formula, case, functional, remark, result
RuCp2 adsorbed on a free monolayer of MoS2, "coverage 0.72 per nm², intact", r2SCAN+rVV10, -, closest nonbonded contact between adsorbate C and surface S 3.40 Å
anatase TiO2 with 1 La for Ti and 1 interstitial Li in 8 formula units, "lowest arrangement found, stress-free, space group P1, the ideal anatase cell's axes a ≤ b, single domain at 0 K and fixed strain", PBEsol, "the same calculation in r2SCAN+rVV10 missed its lab check; the cell is polar, so this may be a frozen ferroelectric's response", avg. static dielectric constant κ 37.4; static dielectric constant ε_0 in the a direction 33.3; b-axis static dielectric constant 54.2; c-axis static dielectric constant 24.7
diamond cubic silicon, "Se-vacancy complex (Se_Si–V_Si), charge -1, spin 1/2, about Cs symmetry, nucleus: Si with 3 Si at 2.36 to 2.43 Å, with the most spin, mean of 2 alike", PBEsol on HSE06 geometries, not a gapped ground state in this method; sensitive to the k-mesh, spin-up minus spin-down electron count in the atom's Voronoi cell 0.132 electrons
"e + MoOCl → Cl + MoO+ + 2e (dissociative ionization, gas phase)", -, B2GP-PLYP-D3(BJ)//ωB97X-D3(BJ), not checked against measurements; a ground state's spin is unsure, thermochemical onset at 0 K 12.18 eV
Cu(111) with adsorbed AlI, -, detailed balance with unit sticking on r2SCAN+rVV10//rev-vdW-DF2, the same calculation in rev-vdW-DF2 missed its lab check on binding energies, log10 of the rate constant for desorption in s⁻¹ at 200 °C -12.2; log10 of the rate constant for desorption in s⁻¹ at 300 °C -7.3; log10 of the rate constant for desorption in s⁻¹ at 400 °C -3.9
superlattice built from repeated rutile TiO2/HfO2 (110) bilayers, "3 and 1 cation planes in turn, stress-free, space group Pm, the ideal rutile cell's axes a ≤ b", PBEsol on r2SCAN+rVV10 geometries, not checked against measurements; the rutile cell can't hold a distortion that may lower it, "mean Born effective charge Z*_aa of O -2.80 e; mean oxygen dynamical effective charge along the b axis -2.80 e; avg. O Born effective charge (BEC, cc component) -3.47 e"
Si3≡Si• dangling bond near the Si2N2O/Si(001) interface, "1.0 Å into the Si from interface 2, total charge 0, reaction: Si-H + H2O → Si-OH + H2", r²SCAN, one path at one site in one model; the bonds that change differ from those named; not checked against measurements, E_rel of the initial state (ref. charge-neutral passivated site alone and free H2O) 0.33 eV; saddle-point energy measured from the neutral passivated site and a gas-phase H2O molecule at infinite separation 1.60 eV; E_FS relative to isolated neutral passivated site + H2O(g) 0.37 eV
amorphous HfO2 with 6.7 OH per nm², "(benzene)(1,3-cyclohexadiene)ruthenium adsorbed, 1.19 nm² cell", HSE06-D3(BJ)//r2SCAN+rVV10, not checked against measurements; one patch of a glass that a learned potential made, "molecular E_ads, negative for exothermic adsorption -1.52 eV"
near-interface oxygen vacancy in a-HfO2/a-InGa3Zn2O8, "1.0 Å into the amorphous HfO2 from interface 1, total charge 0, reaction: the O vacancy + H2 → 2 H on its cations", RPBE, one path at one site in one model; the H2 is bound to the site; the reactants have a lower arrangement; not checked against measurements, formation energy of the initial state from the neutral site and gas-phase H2 0.49 eV
gas-phase dissociation SeCl(OiPr) → SeCl + OiPr, -, CCSD(T)//ωB97X-D3(BJ), not checked against measurements, bond dissociation energy (BDE) at 0 K 2.50 eV
"Ti-doped Mo(100) (one substitutional dopant, site 4.6 Å below the surface)", -, rev-vdW-DF2, -, vertical position of Ti above the clean surface's outermost atoms -4.60 Å; deviation of the titanium atom from the regular lattice position 0.00 Å; shortest Ti–Mo distance 2.72 Å; atoms-in-molecules (AIM) charge of titanium 1.04 e; maximal displacement magnitude among host atoms 0.02 Å
SrHfO3 in its perovskite form, "(110) film at -2% biaxial strain, space group Pnma, pseudocubic axes a ≤ b", PBEsol on r2SCAN+rVV10 geometries, not checked against measurements, "mean Born effective charge Z*_aa of O -2.74 e; mean oxygen dynamical effective charge along the b axis -2.74 e; avg. O Born effective charge (BEC, cc component) -2.75 e"
single Cu adatom on W(110) with Zr in a quarter of its top layer, -, transition-state theory on r2SCAN+rVV10, not checked against measurements; the added element's arrangement is assumed, k_hop per path along the easiest direction (T = 25 °C) 0.12 s⁻¹; k_hop per path along the easiest direction (T = 100 °C) 61 s⁻¹; k_hop per path along the easiest direction (T = 250 °C) 74000 s⁻¹; k_hop per path along the easiest direction (T = 400 °C) 3.8e+06 s⁻¹
isolated neutral O–Os diatomic system, "lowest electronic state found, relative to the separate atoms", scalar-relativistic r2SCAN, "not checked against measurements; lacks spin-orbit coupling, which matters here", two-body interaction energy at 1.4 Å separation -2.987 eV; two-body interaction energy at 1.5 Å separation -4.705 eV
dissociative ionization of gaseous SnH3(NCO) into SnH2(NCO) + H⁺ + 2 e⁻ by electron impact, -, B2GP-PLYP-D3(BJ)//ωB97X-D3(BJ), not checked against measurements, thermochemical onset at 0 K 16.66 eV
amorphous In-Ga-Zn-O (In:Ga:Zn = 3:1:1), "In atom (neighbours O at 2.03, 2.16, 2.16, 2.16 and 2.20 Å; nearest metal In at 2.98 Å; 2.66 Å from the defect) at an O vacancy (charge +1; the missing O was bonded to 3 In; nearest metals In at 1.9 Å, In at 2.1 Å, In at 2.7 Å, Zn at 3.2 Å and In at 3.6 Å)", r²SCAN, a learned potential made the glass; this form is never the stable one in HSE06, atomic s spin population ρ_s in the PAW sphere -0.001 electrons; p contribution to the atom's net spin in its projector augmented-wave (PAW) sphere -0.001 electrons; d component of the site-projected spin magnetisation (PAW sphere) 0.000 electrons